Calculated properties

Within HSE06 on r2SCAN geometries, a Zn atom (bonded to 4 O; 3.98 Å from the defect) at an O vacancy with one H 3.3 Å away (charge -1; as H on metal; the missing O was bonded to 3 In and 1 Zn; the metals nearest to the vacant site are In at 1.8 Å, In at 1.9 Å, In at 2.0 Å, In at 3.4 Å and In at 3.5 Å) in In-Zn-O in the amorphous phase (In:Zn at. ratio 2:1) (remark: such values missed their lab check; a learned potential made the glass; metals trap two of the electrons, and in HSE06 such forms are almost never as stable as charge +1) is found to have a nuclear quadrupole coupling constant C_Q of ⁶⁷Zn of 22.0 MHz.
An N atom (in C6H18N3Sn; bonded to 2 C and Sn) of reacted Sn(NMe2)4 (split into C6H18N3Sn (on Al) and C2H6N (on Al)) on Al(111) (clean surface) (at a coverage of 0.91/nm²) was studied in r2SCAN ΔSCF on r2SCAN+rVV10 geometries (remark: its lab check passed, but had no case like this; other products may be lower; the hole is probably overscreened in this small cell; a charge-transfer final state, so the main line may lie higher), where its N 1s binding energy (referenced to the Fermi level, calibrated to one measured line) equals 397.72 eV.
Within r2SCAN on HSE06 geometries, the (Mg_Al–Cu_i) defect complex in sapphire (Al2O3) (charge -1, spin 1/2, about C3 symmetry, nucleus: O with 4 Al at 1.85 to 1.98 Å, 3.39 Å from the atom with the most spin, mean of 3 alike) (remark: this charge is never the stable one; in a test radical the isotropic part was over 25% off the all-electron value) is found to have a ¹⁷O isotropic hyperfine coupling constant of -7.33 MHz and an anisotropic part b of the ¹⁷O hyperfine interaction (A∥ = a_iso + 2b) of -0.46 MHz.
Within transition-state theory on RPBE//r2SCAN+rVV10, the etch step (*N)(*O)2Si(NH2) + HF(g) → (*O)2SiF(NH2) + *NH (HF breaking the Si-N back bond) on amorphous Si2N2O with 1.7 NH2, 3.4 OH and 3.4 NH per nm² (at the Si that starts bonded to O at 1.63, O at 1.64, N at 1.71 and N at 1.72 Å, whose 1.72 Å bond breaks, 1.18 nm² cell) (remark: r2SCAN+rVV10 missed its lab check on barriers; a lower path may exist; its edge-sharing tetrahedra may be unusually reactive; one patch of a glass that a learned potential made; one site of one small amorphous model; the surface is metastable, as it has a lower form) is found to have a common logarithm of the rate in s⁻¹ per empty site for crossing the barrier from the gas at 1 Torr and 250 °C of -5.4, a common logarithm of the rate in s⁻¹ per empty site for crossing the barrier from the gas at 1 Torr and 600 °C of -2.3, a log10 of the rate constant in s⁻¹ for passage from the adsorbed state through the TS at 25 °C of -10.1, a log10 of the rate constant in s⁻¹ for passage from the adsorbed state through the TS at 250 °C of -0.2 and a log10 of the rate constant in s⁻¹ for passage from the adsorbed state through the TS at 600 °C of 5.2.
Within HSE06 on r2SCAN geometries, an O atom (bonded to 2 In and 2 Zn; 2.53 Å from the defect) at an O vacancy holding one H (charge -1; as H on metal; the missing O was bonded to 3 In and 1 Zn; nearest metals Zn at 1.7 Å, In at 1.9 Å, In at 2.7 Å, Zn at 3.1 Å and In at 3.2 Å) in amorphous In-Ga-Zn oxide (In:Ga:Zn = 5:1:6) (remark: such values missed their lab check; a learned potential made the glass; metals trap two of the electrons, and in HSE06 such forms are almost never as stable as charge +1) is found to have a ¹⁷O NMR quadrupolar coupling parameter C_Q of 2.29 MHz.
CH3 adsorbate on Ru(0001) predosed with 1.3 hfac per square nanometre (1.59 nm² cell, hfac: hexafluoroacetylacetonate) was studied in r2SCAN+rVV10//rev-vdW-DF2 (remark: the same calculation in rev-vdW-DF2 missed its lab check on clean surfaces), where its energy of adsorption (negative = exothermic) equals -2.49 eV.
A Mg atom (bonded to 2 C, and to 2 Ru and 2 Al of the surface) of intact adsorbed MgCp2 on bare RuAl(110) (coverage 1.00 per nm²) was studied in RPBE ΔSCF on r2SCAN+rVV10 geometries (remark: its lab check passed, but had no case like this; partly dissociated, with a bond stretched by over 18%; its calibration, in a metal, may not carry over; at best metastable, as a reacted form is lower), where its Mg 2p3/2 binding energy (referenced to the Fermi level, calibrated to one measured line) equals 49.86 eV.
SiCl4* → SiCl3* + Cl* on Br-precovered, Si-terminated tetragonal WSi2(112) (6.4 Br/nm²) (supercell area of 1.24 nm²) was studied in r2SCAN+rVV10//rev-vdW-DF2 (remark: the same calculation in rev-vdW-DF2 missed its lab check on clean surfaces' barriers; the surface itself rearranges; the layer rearranges into a lower form than its reference; the layer has a lower arrangement that the search missed; counts from the reactant's rearranged layer; the top may be too high, as its layer is in a higher form than the reactant's), where its transition-state energy relative to the adsorbed reactant equals 1.93 eV.
one Ca atom on free-standing 1H-MoS2 single layer with one column of S (upper and lower) substituted by O (at the top of the penetration barrier) was studied in r2SCAN+rVV10, where its perpendicular distance from the mid-plane of the sheet equals 0.00 Å, its Ca Bader charge equals 1.29 e, its atomic moment of calcium by Hirshfeld analysis equals 0.00 Bohr magnetons, its total spin magnetic moment equals 0.0 Bohr magnetons, its shortest Ca-O distance equals 2.09 Å and its shortest Ca-Mo distance equals 2.36 Å.
Within HSE06, the C_Si defect near the SiO2/4H-SiC interface, polar-face model 3 (4.1 Å into the amorphous SiO2 from interface 1, the Si face, (0001), of 4H-SiC against SiO2, at a site bonded to 4 O, Fermi level at the VBM of 4H-SiC, against graphite and Si) (remark: one site in one model; includes a wider rearrangement of the stack; not checked against measurements) is found to have a formation energy, charge state 0 of 5.53 eV.
Within r2SCAN + transition-state theory, interstitial H in amorphous In-W-Zn oxide (In:W:Zn = 3:1:2) (remark: a learned potential made the glass; the activation energy is too high, to judge by measurements on In-Ga-Zn oxides) is found to have a standard deviation over samples of the activation energy of the defect's diffusivity at charge +1, 100 to 400 °C of 0.18 eV.
the reaction SiCH3* → CH3* + Si* on Si-terminated IrSi(011) (axes b < a < c) precovered with 12.7 Si per nm² (supercell area of 1.57 nm²) was studied in optB88-vdW//rev-vdW-DF2 (remark: not checked against measurements; the surface itself rearranges), where its ΔE of reaction with adsorbates at infinite separation equals -0.26 eV.
The band of the symmetric Ga-N stretch of NH bonded to three Ga (7 modes per cell) on GaN(10-10) with all Ga on-top sites singly occupied by OH and all N on-top sites by H (1.0 nm² surface cell) was studied in rev-vdW-DF2 (remark: less sure, as it couples to atoms that were held), where its intensity-weighted ⟨ν̃_harm⟩ equals 491 cm⁻¹.
Within HSE06, Pt on Sn's site in rutile SnO2 (P42/mnm) (charge +1, spin 1/2, about D2h symmetry, nucleus: O with 1 Pt at 2.00 Å and 2 Sn at 2.08 to 2.11 Å, 2.0 Å from the atom with the most spin, mean of 4 alike) is found to have a ¹⁷O isotropic hyperfine coupling constant of -2.80 MHz, an anisotropic part b of the ¹⁷O hyperfine interaction (A∥ = a_iso + 2b) of -5.59 MHz, a ¹⁷O NQCC of 8.39 MHz, an asymmetry parameter of the electric-field-gradient (EFG) tensor of 0.78, a net unpaired spin inside the atomic Voronoi polyhedron of 0.028 electrons and a PAW-sphere s spin population of the atom of 0.001 electrons.
a shorted metal-ferroelectric-metal structure of Pca2_1 Hf0.5Zr0.5O2(001) with Mo(110) as top and bottom electrodes (8 cation layers thick, ordered alloy, bcc Mo strained to match the film, abrupt interfaces, single domain, polarization referenced to cubic fluorite) was studied in PBEsol with a finer k-mesh on r2SCAN+rVV10 geometries (remark: the same calculation in r2SCAN+rVV10 missed its lab check; includes any change in the interface's bonding), where its n-type Schottky barrier for P away from the electrode relative to P toward it equals 0.07 eV.
Within DLPNO-CCSD(T)/CBS//B3LYP-D4 plus ωB97M-V/SMD solvation, the reaction HF + SiF3(Si(GeH3)(SiH3)2) → SiF4 + SiH(GeH3)(SiH3)2 in aqueous solution (undissociated species, c = 1 mol/L, pure H2O as implicit solvent only) (remark: checked against only a few measurements; the continuum hydrates HF too weakly) is found to have a free energy of reaction ΔG_r (T = 25 °C) of -120.2 kJ mol⁻¹.